First-principles data

| crystal | space group | case | functional | remark | result |
|---|---|---|---|---|---|
| the gas-phase reaction Zr(MeCp)Et3 → Zr(MeCp)Et2 + Et | - | - | PBE0-D3(BJ) | - | d(Zr-C) to the leaving ligand in the reactant 2.260 Å; Wiberg-Mayer bond order to the leaving group (total) 0.81; relaxed force constant of the dissociating bond 152 N/m; Bader charge of the leaving ligand in the reactant -0.56 e; electronic bond dissociation energy without fragment relaxation 326 kJ mol⁻¹ |
| SiF3* on Si-terminated tetragonal MoSi2(112) with F* preadsorbed at 14.5 nm⁻² | - | slab area 1.24 × 10⁻¹⁴ cm² per cell | optB88-vdW//rev-vdW-DF2 | the same calculation in rev-vdW-DF2 missed its lab check on clean surfaces; the surface itself rearranges; the layer rearranges into a higher form than its reference, and a lower one may exist; an adsorbed state may be short-lived; the layer has a lower arrangement that the search missed; may include a further rebuilding of the surface | formation energy taking HF(g), SiH4(g) and H2(g) as reference states -3.62 eV; E_ads − E_ads(clean surface), positive if weaker 1.20 eV |
| gaseous YCl3(C2H4) | - | - | PBE0-D3(BJ) | - | r(Y-Cl) between the central atom and the ligand 2.447 Å; r(Y-C) between the central atom and the ligand 2.846 Å; IAO atomic charge at the Y centre 1.21 e; net atomic charge of the central yttrium atom by Bader partitioning 2.12 e |
| gas-phase dissociative ionization e⁻ + HfCp2(OH) → HfCp2⁺ + OH + 2 e⁻ | - | - | r²SCAN-D4//ωB97X-D3(BJ) | not checked against measurements | thermodynamic energy threshold E_thr at 0 K 10.82 eV |
| otherwise H-terminated Si(001)-2×1 | - | band of the scissor of SiH2 bonded to Cl and Ge (one mode per cell) at the reacting site after the step SiH2Cl2(g) → SiH2Cl* + Cl* (at the two atoms of one dimer (bare Si and bare Ge)), computational cell 2.4 nm² in area | r²SCAN+rVV10 | not checked against measurements; this method's intensities are noisy on Si and Ge, and weak ones by twofold or more; the product may have lower forms | IR intensity per cell with the field normal to the surface 1.4 km/mol |
| periodic (001) heterostructure of rutile-structured TiO2 and GeO2 | - | 7/1 cation-plane stacking, zero stress, C2/m symmetry | r²SCAN+rVV10 | not checked against measurements | CN_eff(Ge) 6; largest Ge displacement magnitude u_max from ideal positions 0.00 Å; largest O displacement magnitude u_max from ideal positions 0.06 Å |
| an intermediate of the gas-phase ligand exchange WF6 + Al(CH3)2Cl → WClF5 + Al(CH3)2F | - | singlet, with both the old and the new bonds | ωB97X-D3(BJ) | - | r(W–F) of the scissile bond 2.08 Å; tungsten-fluorine bond order from Mayer analysis for the bond that the reaction breaks 0.48; r(Al–Cl) of the scissile bond 2.30 Å; aluminum-chlorine bond order from Mayer analysis for the bond that the reaction breaks 0.58; W–Cl distance (bond formed in the reaction) 2.56 Å; W-Cl MBO (bond formed on reaction) 0.62 |
| Al atom dissolved interstitially in amorphous W4N | - | initial guess: largest voids, structure relaxed, mean across sites | PBEsol on r²SCAN geometries | the same calculation in r2SCAN missed its lab check; a learned potential made the glass; other atoms move most in some hops; single hops understate the barrier to diffusion | Em of the easiest single hop 1.28 eV; dissolution energy at the saddle point of the lowest-barrier hop, relative to bulk Al 1.83 eV |
| tetragonal CuAl2 (copper dialuminide) | I4/mcm | substrate-free layer, 0.71 nm thick, parallel to the (110) plane, 7-atomic-layer slab, both surfaces Al-terminated, unrelaxed spacing of 0.77 Å to the subsurface Cu layer, T = 300 K, transport along [001] | RPBE on rescaled r²SCAN geometries | not checked against measurements | ballistic conductance normalised to width 9.05 G₀/nm; area-specific ballistic conductance G_bal/A 0.973 ×10¹⁵ S/m²; ballistic conductance per unit area normalised by its bulk value 0.862; conductivity ratio σ/σ_bulk assuming equal, constant relaxation times 0.699 |
| a-InGaO (In:Ga = 1:1) | - | O atom (bonded to 1 In and 2 Ga; 3.76 Å from the defect) at an O vacancy (charge +2; the missing O was bonded to 3 In and 1 Ga; nearest metals In at 2.2 Å, Ga at 2.3 Å, In at 2.5 Å, In at 2.6 Å and Ga at 3.8 Å) | HSE06 on r²SCAN geometries | such values missed their lab check; a learned potential made the glass | NQCC C_Q for ¹⁷O 5.00 MHz |
| amorphous TiO2 surface with an OH density of 4.1 nm⁻² | - | reaction O-H* + Hf(NMe2)4 → O-Hf(NMe2)3* + HNMe2 (Hf(NMe2)4 = tetrakis(dimethylamido)hafnium) at a full inhibitor layer of bis(dimethylamino)dimethylsilane (bound by SiMe2(NMe2)2 + H* → SiC4H12N* + C2H7N; 2.0 per nm²), less one molecule per cell,, 1.46 nm² of surface per supercell | r²SCAN+rVV10 | not checked against measurements; one patch of a glass that a learned potential made | reaction energy to the adsorbed products, relative to the separated reactants -2.02 eV; ΔE_rxn (separated reactants → separated products) -1.41 eV |
| monoclinic (P21/c) Hf0.5Zr0.5O2 with La on 3.12% and Gd on 3.12% of cation sites and compensating vacancies on 1.56% of O sites | - | fully relaxed, single Hf15Zr15LaGdO63 SQS | DFT (LDA) | not checked against measurements | mean optical dielectric constant 5.10 |
| β-Si3N4(0001) with 6.0 Si-H and 6.0 NH per nm² | - | HfCl4 adsorbed, 1.50 nm² cell | r²SCAN+rVV10 | not checked against measurements | molecular adsorption energy, E(surface + molecule) − E(surface) − E(molecule) -0.66 eV |
| wurtzite zinc oxide | - | In–vacancy defect pair (In_{Zn}–V_{Zn}), charge +1, spin 1, about Cs symmetry, nucleus: O with 4 Zn at 1.95 to 1.98 Å, 3.01 Å from the atom with the most spin, mean of 2 alike | DFT-HSE06 | - | ¹⁷O principal hyperfine coupling constant (smallest in magnitude) 0.84 MHz; ¹⁷O principal hyperfine coupling constant (middle by magnitude) 0.88 MHz; oxygen-17 hyperfine interaction tensor eigenvalue farthest from zero -8.38 MHz; A_iso^core(¹⁷O) 2.56 MHz |
| gas-phase reaction Ga(NMe2) → GaH + MeN=CH2 | - | - | ωB97M(2)//PBE0-D3(BJ) | not checked against measurements | ΔrH(298 K) 178.0 kJ mol⁻¹ |
| SiO2 layer on Si(110) | - | Si dangling bond (backed by three Si, a centre of the Pb family) with added H near the interface, 0.8 Å deep in Si, measured from interface 2 | DFT-HSE06 | one site in one model; a lower structure may be missing; this method missed its lab check | passivation reaction energy ΔEr (products minus reactants, H2 molecules as the atom reservoir, EF at mid-gap of Si) -1.09 eV |
| CH3C(CH)O(ads) → CH3CO(ads) + CH(ads) on Ir(111) | - | - | r²SCAN+rVV10//rev-vdW-DF2 | not checked against measurements | energy change of the surface reaction, each species adsorbed on its own -0.59 eV |
| the reaction CO* → C* + O* on Ru(10-15) precovered with 8.9 CO per nm² | - | 1.35 nm² cell | RPBE//rev-vdW-DF2 | not checked against measurements; the layer rearranges into a higher form than its reference, and a lower one may exist; the search may have missed a lower arrangement of the layer | energy change of the surface reaction, each species adsorbed on its own 0.00 eV |
| gaseous Si(NMe2) | - | name: (dimethylamido)silicon | PBE0-D3(BJ)//ωB97X-D3(BJ) | not checked against measurements | IE_v 6.61 eV; adiabatic ionization potential 6.53 eV |
| gaseous Ti(OiPr)2 | - | name: diisopropoxotitanium | B2GP-PLYP-D3(BJ)//ωB97X-D3(BJ) | the singlet is spin-contaminated, so the true gap is probably about twice this | Eel(S = 0) − Eel(S = 1) 0.39 eV |
| SiF2I2_ad → SiF2I_ad + I_ad on PtSi (011) (Si-terminated, axes b < a < c) | - | - | RPBE//rev-vdW-DF2 | the barrier may be too low, as DFT didn't follow the whole path | transition-state energy relative to the gas-phase reactant 0.56 eV |
| tetragonal Os2Al3 | I4/mmm | - | DFT-r2SCAN | not checked against measurements | a-axis ρ₀λ figure of merit in the constant-mean-free-path approximation 12.2 ×10⁻¹⁶ Ω m²; product of bulk resistivity and electron mean free path for current along c, with constant mean free path 40.4 ×10⁻¹⁶ Ω m²; direction-averaged ρ₀λ product (constant mean free path approximation) 16.0 ×10⁻¹⁶ Ω m² |
| amorphous Ta2O5 surface with an OH density of 4.7 nm⁻² | - | MoCl5 adsorbed on a full inhibitor layer of acetylacetone (enol) (bound by Hacac + OH* → C5H7O2* + H2O; 3.1 per nm²), 1.27 nm² of surface per supercell | rev-vdW-DF2//r²SCAN+rVV10 | not checked against measurements; one patch of a glass that a learned potential made; the slab has a lower form | molecular adsorption energy, E(surface + molecule) − E(surface) − E(molecule) -0.86 eV |
| Be-doped rock-salt MgO (2 Be replacing Mg in 16 formula units) | - | pseudomorphic (111) film on TiN, one SQS supercell, P1 symmetry | DFT-PBEsol | not checked against measurements | lowest Γ-point optical phonon frequency (32-atom cell, no LO-TO splitting) 195 cm⁻¹; frequency of the highest zone-center optical mode (32 atoms per cell, no LO/TO splitting) 847 cm⁻¹ |
| OH-terminated amorphous InGaZnO4 (6.9 OH nm⁻²) | - | C atom (bonded to 2 F, and to O and Ga of the surface) of intact adsorbed CF2, adsorption density 0.86 nm⁻² | r²SCAN ΔSCF on r²SCAN+rVV10 geometries | its lab check passed, but had no case like this; one small patch, and a learned potential made the glass; the surface is metastable, as it has a lower form; a bond of the surface opens | C 1s core ionization energy (relative to the vacuum level of the surface with no adsorbate, calibrated using one experimental peak) 294.23 eV |
| atomic O on the Si-terminated CoSi2(111) surface | - | 2.0 O atoms/nm², most stable site | rev-vdW-DF2 | - | maximum host-atom displacement 0.21 Å; E_strain(host) 0.23 eV |
| perovskite SrTiO3 | - | (111) film clamped to the lattice of SrNbO3, space group Cc, pseudocubic axes a ≤ b ≤ c, single domain at 0 K and fixed strain | r²SCAN+rVV10 with PBEsol's Born charges and ε∞ | this method missed its lab check; the cell is polar, so this may be a frozen ferroelectric's response; omits the quantum motion that keeps real SrTiO3 non-polar | out-of-plane differential permittivity averaged over fields from −1 to +1 MV/cm 62.0; out-of-plane polarization change ΔP⊥ under a field of 1 MV/cm applied in the stiffer sense 5.24 μC/cm2; capacitive energy density at 1 MV/cm (E ⊥ film plane, stiffer bias direction) 2.61 J/cm³ |
| bare AlN(10-10) | - | C atom (in C3H9Si; bonded to 3 H and Si, and to Al of the surface) of reacted SiMe4 (split into C3H9Si (on Al and N) and CH3 (on Al)), coverage 1.08 per nm² | PBEsol ΔSCF on r²SCAN+rVV10 geometries | its lab check passed, but had no case like this; other products may be lower | C 1s core ionization energy (relative to the vacuum level of the surface with no adsorbate, calibrated using one experimental peak) 289.84 eV |
| electron-attachment-induced cleavage of vapor-phase MoCl2(OH) into neutral MoCl(OH) and the atomic chlorine anion | - | - | r²SCAN-D4//ωB97X-D3(BJ) | not checked against measurements | thermodynamic energy threshold E_thr at 0 K 0.66 eV |
| HF2⁻ attack on a SiF3-OSi(OH)F2 cluster representing SiO2 with Si–O bond rupture in aqueous medium | - | 3 added explicit waters, c(etchant) = 1 mol/L, along the associative path | ωB97M-V/C-PCM//B3LYP-D4 | this method missed its lab check | G(reactant complex) − G(separated reactants) at 25 °C 10.9 kJ mol⁻¹; ΔG‡(TS1) relative to separated reactants (Si–F formation + 2 H transfers, 25 °C) 12.4 kJ mol⁻¹; free energy of intermediate 1 (adduct) at 25 °C with respect to the separated reactants -30.5 kJ mol⁻¹; ΔG‡ of TS2 (Si–F bond making with H transfer, 25 °C) measured from the separated reactants -21.2 kJ mol⁻¹; relative Gibbs energy of the adduct INT2 (25 °C, separated reactants as zero) -36.1 kJ mol⁻¹; ΔG(TS3, Si–O cleavage + H transfer) vs. separated reactants at 25 °C -44.6 kJ mol⁻¹ |
| clean NiAl(110) surface | - | C atom (bonded to H and 2 O, and to Ni of the surface) of intact adsorbed HCOOH, adsorption density 1.08 nm⁻² | RPBE ΔSCF on r²SCAN+rVV10 geometries | not checked against measurements | C 1s binding energy shift vs. gaseous HCOOH (reference C bonded to H and 2 O) after adding the work function of the surface without the adsorbate -4.71 eV |
| gas-phase dissociative electron attachment e⁻ + InMe2(NEt2) → InMe(NEt2)⁻ + CH3 | - | - | ωB97M-V//ωB97X-D3(BJ) | not checked against measurements | thermodynamic energy threshold E_thr at 0 K 1.14 eV |